Crystal & Case & Theory & Remark & Reactive adsorption energy from the gas (negative if exothermic) [eV] \\
\hline
Si2Cl6 adsorbed on bare amorphous InGaZnO4 & coverage 0.86 per nm², reacted: split into Si2Cl5 (on O and Zn) and Cl (on Ga), 1 Si-Cl bond opened & rev-vdW-DF2//r²SCAN+rVV10 & not checked against measurements; one small patch, and a learned potential made the glass; other products may be lower & -2.86 \\